Calculated properties

Task: estimate the transition-state theory on rev-vdW-DF2//r2SCAN+rVV10 result for the reaction [I]* + Hf(NMe2)4 → NMe2* + [I]Hf(NMe2)3 (Hf(NMe2)4 = tetrakis(dimethylamido)hafnium) at a full inhibitor layer of iodoethane (bound by EtI → C2H4* + I* + ½ H2; 2.7 per nm²), less one molecule per cell, on clean W(110) surface (1.48 nm² periodic slab, gas held at 10 Pa) (remark: not checked against measurements; from a constrained structure, not a true saddle; the reference layer relaxed to a lower form; with estimated vibrations).
Answer: base-10 logarithm of the per-site net rate in s⁻¹ at 150 °C, assuming no competing reactions -6.8, base-10 logarithm of the per-site net rate in s⁻¹ at 250 °C, assuming no competing reactions -6.8 and base-10 logarithm of the per-site net rate in s⁻¹ at 350 °C, assuming no competing reactions -6.8

Task: estimate the HSE06 on r2SCAN geometries result for an O atom (bonded to 1 In and 2 Ga; to 1 In, 2 Ga and 1 Zn without the defect; 2.46 Å from the defect) at an O vacancy holding two H (charge +2; as one H on metal and a hydroxyl; the missing O was bonded to 1 In, 1 Ga and 1 Zn; nearest metals Ga at 1.8 Å, Zn at 2.1 Å, In at 2.1 Å, Ga at 3.0 Å and Zn at 3.6 Å) in amorphous In-Ga-Zn oxide (In:Ga:Zn = 2:1:1) (remark: such values missed their lab check; a learned potential made the glass; includes a lasting rearrangement of the glass).
Answer: oxygen-17 quadrupolar coupling C_Q 5.02 MHz

Task: estimate the r2SCAN+rVV10 result for one Ne atom in SiO2 (amorphous, densified) (at the TS, bottleneck of one cell, ring = 8 Si + 8 O, d(bottleneck center–nearest atom) = 1.85 Å in the unperturbed host, guest–host d_min = 2.28 Å for Ne···O) (remark: the glass is a bond-switching model).
Answer: QTAIM charge of Ne -0.04 e, largest single-atom displacement of the glass network 0.45 Å and strain energy E_strain of the host glass 0.35 eV

Q: What does HSE06//r2SCAN+rVV10 give for NH2/NH-bearing a-Si3N4 in a rearranged geometry after 3.4 NH2 → F substitutions per nm² (1.16 nm^2 surface supercell) (remark: one patch of a glass that a learned potential made)?
A: The E_VBM − E_vac for the upper half of the slab is -7.09 eV and the LUMO level of the upper half of the slab relative to vacuum is -1.73 eV.

Task: estimate the r2SCAN+rVV10 result for the etch step *RuO + *F → RuOF(g) (the Ru is an adatom, and takes F from the terrace) on Ru(0001) with 4.0 F per nm² on its terrace (1.01 nm² cell) (remark: not checked against measurements; a higher saddle may lie on the way; the open-shell product is less sure).
Answer: highest overall barrier between any state and a later state, with the desorption step counted 4.63 eV

Q: What does HSE06+rVV10 on r2SCAN+rVV10 geometries give for a lone nickel (Ni) atom on free-standing monolayer hexagonal BN with a single B vacancy whose 3 surrounding atoms are O-substituted (remark: not checked against measurements; an electronic state is unsure; assumes that the spin changes freely)?
A: The penetration barrier through the sheet from the landing site is 1.84 eV.

Q: What does r2SCAN+rVV10 give for the etch step (*Ge)2(*GeCl)SiCl + HCl(g) → (*Ge)(*GeCl)SiCl2 + *GeH (HCl breaking the Si-Ge back bond; Ge in place of three of the site's Si neighbours) on (2×1) Si(100) with one chlorine atom chemisorbed on each atom of the surface dimers (supercell cross-section 1.18 nm²) (remark: this method missed its lab check on barriers; a higher saddle may lie on the way)?
A: The E_act (adsorbed reactants → TS) is 1.75 eV, the transition state energy ETS referenced to the free reactants is 1.56 eV, the reverse activation barrier is 1.34 eV and the overall reaction barrier, taken as the greatest climb from any state to one after it is 1.75 eV.

Task: estimate the ωB97M-V/SMD//B3LYP-D4 result for Si-N bond scission by aqueous H3PO4 in Si(NH2)F2-N(SiH3)2 (a model cluster for Si3N4) (3 added explicit waters, c(etchant) = 1 mol/L, along the associative path) (remark: this method missed its lab check).
Answer: ΔE_elec of the product complex vs. separated reactants -123.7 kJ/mol

Task: estimate the DFT (r2SCAN) result for Zn and Sn co-doped wurtzite GaN (8.33% and 8.33% of cation sites, respectively) (cell and ions relaxed to zero stress, single Ga40Zn4Sn4N48 SQS cell) (remark: not checked against measurements).
Answer: electromechanical coupling factor kt² 1.9 %

Q: What does transition-state theory on optB88-vdW//r2SCAN+rVV10 give for the reaction Ru(EtCp)2 → Ru(EtCp)* + EtCp* (Ru(EtCp)2 = bis(ethylcyclopentadienyl)ruthenium) at a full inhibitor layer of pyridine (bound by pyridine → C5H4N* + ½ H2; 4.6 per nm²) on bare Mo(110) (1.54 nm² cell, gas at 10 Pa) (remark: not checked against measurements; from a constrained structure, not a true saddle; with estimated vibrations)?
A: The log10[k(250 °C)/s⁻¹] for the adsorbed precursor state reacting is -51.7.

Task: estimate the ωB97M-V/C-PCM//B3LYP-D4 with no outer waters and a literature proton hydration energy result for the proton dissociation step [Pt(OH)2(H2O)4]^2+ <=> [Pt(OH)3(H2O)3]^+ + H^+ in water (remark: the same calculation in ωB97M-V/SMD missed its lab check).
Answer: dissociation constant (pKa, 25 °C) -15.3

Q: What does HSE06 (partly with r2SCAN force constants) + T-matrix and Boltzmann transport give for Te replacing C in 4H-silicon carbide (P6_3mc) (4H structure, k site of the C sublattice, defect charge +2, 1e20 defects per cm³, phonon-carrier scattering excluded, isotropic average) (remark: the same calculation in r2SCAN missed its lab check on dopants that give free carriers; the defect's scattering is probably a little low; from a small supercell, whose images affect the defect strongly)?
A: The 200 K lattice thermal conductivity is 207 W m-1 K-1, the 400 K lattice thermal conductivity is 115 W m-1 K-1 and the 600 K lattice thermal conductivity is 84.0 W m-1 K-1.

Task: estimate the rev-vdW-DF2 result for SiCl4 adsorbed on C49 TiSi2(021) with Si termination (a < c < b setting).
Answer: d(Cl–Si) in the adsorbate 2.04 Å

Q: What does harmonic transition-state theory on RPBE//rev-vdW-DF2 give for the transfer of SiH2 from adsorbed cyclo[C(CH2CH3)(SiH2)CHCHCHCH] to the (Ni,Si)-terminated (111) face of NiSi to leave an adsorbed EtCp ligand (remark: a lower path, on which other bonds change too, may exist)?
A: The log10 of the forward rate coefficient in s⁻¹ at 200 °C is 6.6, the log10 of the forward rate coefficient in s⁻¹ at 300 °C is 8.0, the log10 of the forward rate coefficient in s⁻¹ at 400 °C is 9.0 and the log10 of the reverse rate coefficient in s⁻¹ per surface site at 300 °C, for unit coverages of the reacting species is -0.3.

Task: estimate the PBE0-D3(BJ)//ωB97X-D3(BJ) result for the gas-phase dissociative ionization e⁻ + GaCl3(OMe2) → GaCl2(OMe2)⁺ + Cl + 2 e⁻ (remark: not checked against measurements).
Answer: 0 K thermochemical threshold energy 10.96 eV

Q: What does CCSD(T)//ωB97X-D3(BJ) give for dissociative electron capture by gaseous TaI4 to give TaI3 + I⁻ (remark: not checked against measurements; a ground state's spin is unsure)?
A: The 0 K thermochemical threshold energy is 0.11 eV.

Q: What does PBEsol + Landauer transport give for the fcc Cu Σ7(321)[-111] symmetric tilt GB with Al solute (Cu-site substitution, solute areal density 1.05 nm⁻²) (remark: the same calculation in r2SCAN missed its lab check on pure metals' clean boundaries; may not be converged)?
A: The excess specific resistance relative to the clean boundary is -0.007 fΩ m², the specific resistance is 0.148 fΩ m², the mean reflection coefficient for electrons is 14.5 % and the conductance per area from the Landauer formula is 0.9795 ×10¹⁵ S/m².

Q: What does rev-vdW-DF2 give for the reaction Sc(CH3CH(CH2)CH3)Cl2* + H* → ScCl2* + CH3CH(CH3)CH3* on Al/Sc-terminated Al3Sc(111) (remark: the saddle is only one stage's, and another may be higher; DFT didn't follow the whole path)?
A: The r(Sc···C) of the scissile bond in the transition structure is 2.19 Å, the C···H distance in the TS geometry (bond making) is 1.78 Å, the magnitude of the TS imaginary frequency with the slab atoms held fixed is 834 cm^-1, the total net Bader charge of the adsorbed species in the TS geometry is -0.71 e and the E_ZPE(TS) − E_ZPE(IS) is -0.03 eV.

Q: What does ωB97X-D3(BJ) give for gaseous CrCl⁺ (quintet, cation of: chromium monochloride)?
A: The Cr–Cl distance is 2.107 Å.

Q: What does transition-state theory on PBE0-D3(BJ)//ωB97M-V give for the gas-phase reaction Si2H6 → SiH2 + SiH4 (remark: not checked against measurements; the saddle lies below the separated products)?
A: The log10 of the HPL rate constant k∞ in s⁻¹ at 200 °C is -10.0, the log10 of the HPL rate constant k∞ in s⁻¹ at 300 °C is -5.3 and the log10 of the HPL rate constant k∞ in s⁻¹ at 400 °C is -2.0.

Task: estimate the r2SCAN-D4//ωB97X-D3(BJ) result for the formation of the NH3⁺/AlH3⁻ ion pair in electron collisions with free AlH3(NH3) molecules (remark: not checked against measurements).
Answer: 0 K thermochemical threshold energy 10.56 eV

Q: What does r2SCAN+rVV10 give for a top Pd atom (originally bonded to 4 Cl) carrying 2 NH3 on (110) face of alpha-PdCl2 (1.55 nm^2 surface supercell)?
A: The Bader atomic charge of Pd is 0.75 e, the net Bader charge of all ligands is 0.49 e, the outward relaxation of the Pd atom is 1.17 Å, the d_min(Pd–surface) is 2.31 Å and the remaining surface coordination of the Pd atom, ligands excluded is 2.

Task: estimate the RPBE ΔSCF on r2SCAN+rVV10 geometries result for a C atom (bonded to 2 H and O, and to 2 Ru of the surface) of intact adsorbed HCHO on bare RuAl(110) (coverage 1.00 per nm²) (remark: not checked against measurements).
Answer: C 1s CLS (reference: C bonded to 2 H and O in HCHO gas, WF of the adsorbate-free surface added) -4.30 eV

Q: What does hybrid DFT (HSE06) give for a near-interface interstitial H atom in the Al2O3-on-GaN(0001) stack (depth 1.3 Å in GaN from interface 1 between Ga-face (0001) GaN and Al2O3, coordinated by 1 N at q = +1, by 1 Ga at q = -1) (remark: one site in one model; a metastable level; the H stays a proton, with its electrons on the stack's own atoms; this method missed its lab check)?
A: The Fermi level position above the GaN VBM where the stable charge state changes between +1 and 0 is 3.06 eV, the (+1/0) charge transition level below the CBM of GaN is 0.15 eV, the thermodynamic charge-state transition energy (+1/0) measured from the valence band top of amorphous Al2O3 is 3.47 eV and the depth of the (+1/0) defect level below the conduction band edge of amorphous Al2O3 is 1.97 eV.